DFT results

When hafnium molybdenum nitride (HfMoN2) (P-6m2, #187) is calculated with DFT-PBEsol, the mean density of states in a window of roughly ±0.2 eV centred on E_F is 0.374 states/eV per atom. We ran DFT-PBEsol on Co3Pd5 intermetallic (P4/mmm, #123) (+1.5% biaxial strain parallel to (001)) and found that its energy difference ΔE with respect to the unstrained lattice is 4.524 meV per atom and its average in-plane stress (tensile positive) is 3.356 GPa. We ran TASK on InGaN2 (P-3m1) and found that its m_e* is 0.24 m0. We ran DFT-r2SCAN on thortveitite (Sc2Si2O7) and found that its formation energy is -3.45 eV per atom. When PtFeCo6 (Cmmm) is calculated with DFT-PBEsol, the net spin moment is 1.60 μB/atom. We ran DFT (LDA) on W5Cr4 intermetallic (I4/mmm, #139) and found that its mean density of states in a window of roughly ±0.2 eV centred on E_F is 0.588 states/eV per atom. When SrW2Se6 (C2/m) is calculated with DFT-PBEsol (remark: doubtful), the m_e* is 0.63 m0. When thallium lead bromide (TlPbBr3) (Pnma, #62) is calculated with SevenNet-0 (machine-learned potential), the mean atomic volume is 35.9 Å3/atom. We ran PBEsol+SOC on UPt intermetallic (Cmcm, #63) (remark: doubtful: a label or description may not fit the structure that was computed) and found that its net spin moment is 0.24 μB/atom. Experiment gives it a saturation moment per atom of 0.113 μB (CrB type). When Sc3InO6 (R3) is calculated with AM05 (remark: doubtful: it includes the strain energy of another functional's geometry), the formation energy is -2.99 eV per atom. We ran DFT-HSE06 on TaV2Ni6Hg3 intermetallic (Cmmm, #65) and found that its mean density of states in a window of roughly ±0.4 eV centred on E_F is 0.424 states/eV per atom, its VRH shear modulus G is 59.85 GPa, its Hill-averaged Young's modulus is 159.6 GPa, its Hill-averaged Poisson ratio is 0.334, its polycrystalline longitudinal elastic wave velocity v_l is 4.427 km s⁻¹ and its shear sound speed (polycrystalline) is 2.212 km s⁻¹. We ran DFT-HSE06 on sodium tantalum vanadium sulfide (Na2TaVS4) (P-62m, #189) and found that its relative energy E_rel (reference: P-6m2 ordering) is -6.728 meV per atom. We ran DFT-r2SCAN on V2TiZr2N5 (R3m) (-1.5% uniaxial strain along [0001]) and found that its mean density of states in a window of roughly ±0.2 eV centred on E_F is 0.505 states/eV per atom, its energy difference ΔE with respect to the unstrained lattice is 2.295 meV per atom and its tension-positive uniaxial stress is -4.861 GPa. When Sr4SbPBr2 (P21/m) is calculated with AM05 (remark: doubtful: it includes the strain energy of another functional's geometry), the formation energy is -1.63 eV per atom. When rubidium thallium arsenide (Rb2TlAs) (Amm2, #38) is calculated with DFT-HSE06 (remark: doubtful), the m_e* is 0.43 m0. We ran DFT-r2SCAN on La2C2As4ClF (Pm, #6) and found that its minimum first-shell distance around F is 2.503 angstrom and its longest F bond length in the first coordination shell is 2.785 angstrom. When lanthanum chromium carbide (LaCrC2) (Amm2, #38) is calculated with DFT (LDA), the orbital moment of the most magnetic element is -0.005 μ_B. When C4Cl6Ge2O4Ru (P21/c) (at 3 GPa) is calculated with HSEsol, the calculated electronic band gap is 4.26 eV. We ran PET-OMat-S (machine-learned potential) on cesium iron fluoride (CsFeF6) (R-3, #148) and found that its VRH shear modulus G is 5.58 GPa, its Hill-averaged Young's modulus is 14.55 GPa, its elastic stiffness constant C11 is 25.56 GPa, its elastic stiffness constant C12 is 6.08 GPa, its elastic stiffness constant C13 is 5.83 GPa and its elastic stiffness constant C33 is 24.83 GPa. When SrPbTe2 (P4/mmm) (on the lattice of CaPbTe2) is calculated with DFT-PBEsol, the avg. NN distance r_NN is 3.189 angstrom and the ⟨d_NN⟩ (Sr site, 6-fold coordination) is 3.194 angstrom. We ran v2-sregTM on Rh3Zn intermetallic (Imm2, #44) (-0.75% biaxial strain parallel to (100)) and found that its mean density of states in a window of roughly ±0.2 eV centred on E_F is 0.693 states/eV per atom and its average electron speed at the Fermi level is 4.217 10⁵ m/s. When SrCu4Sn2 intermetallic (I4/mcm, #140) (-1.2% biaxial strain parallel to (001)) is calculated with PET-MAD-S 1.6 (machine-learned potential), the energy difference ΔE with respect to the unstrained lattice is 2.694 meV per atom and the average in-plane stress (tensile positive) is -1.980 GPa. When C12H10P2Te2 (P1, #1) (at a pressure of 6 GPa) is calculated with r²SCAN+D3(BJ), the m_e* is 2.13 m0. When ordered PbSe0.5S0.5 (P-4m2, #115) (in the unit cell of Hg2SeS) is calculated with DFT-PBEsol, the mean density of states in a window of roughly ±0.2 eV centred on E_F is 0.275 states/eV per atom and the average electron speed at the Fermi level is 4.756 10⁵ m/s. We ran DFT-r2SCAN on Ba2TlSbO6 (Fm-3m, #225) and found that its mean atomic volume is 14.9 Å3/atom. We ran DFT-PBEsol on Rb3CoH6 (Fm-3m) (+2.4% biaxial strain in the (111) plane) and found that its absorption edge at α = 10 μm⁻¹ is 3.724 eV, its 589 nm reflectivity is 12.25 %, its index of refraction at 589 nm is 2.077, its imaginary part of the refractive index at 589 nm is 0.004, its index of refraction at 193 nm is 1.336 and its imaginary part of the refractive index at 193 nm is 0.793. When titanium selenide (TiSe3) (Cmcm, #63) is calculated with r²SCAN+D3(BJ), the mean density of states in a window of roughly ±0.2 eV centred on E_F is 0.066 states/eV per atom. We ran DFT (LDA) on AgPdSn intermetallic (F-43m, #216) and found that its mean density of states in a window of roughly ±0.2 eV centred on E_F is 0.414 states/eV per atom, its average electron speed at the Fermi level is 10.55 10⁵ m/s, its VRH shear modulus G is 10.12 GPa, its Hill-averaged Young's modulus is 29.52 GPa, its elastic stiffness constant C11 is 133.3 GPa and its elastic stiffness constant C12 is 109.9 GPa. When CaWO4 (I41/a) (+6.75% shear strain between [110] and [001]) is calculated with Hartree-Fock, the absorption edge at α = 10 μm⁻¹ is 14.19 eV, the 589 nm reflectivity is 5.723 %, the index of refraction at 589 nm is 1.629, the imaginary part of the refractive index at 589 nm is 0.000, the index of refraction at 193 nm is 1.686 and the imaginary part of the refractive index at 193 nm is 0.000. Experiment gives unstrained CaWO4 (I41/a) a refractive index of 1.92 (at 430 nm). We ran PET-OMat-S (machine-learned potential) on hafnium gallium carbide (Hf6Ga2C) (P4/mmm, #123) and found that its lowest q = 0 optical phonon frequency ν_opt (minus sign if imaginary) is 79.66 cm^-1. We ran DFT (LDA) on CuAg3Au3In3 intermetallic (P3m1, #156) and found that its mean density of states in a window of roughly ±0.2 eV centred on E_F is 0.349 states/eV per atom. When Cs4RbAuO2Se (P4/mmm, #123) is calculated with SevenNet-0 (machine-learned potential), the formation energy is -1.04 eV per atom.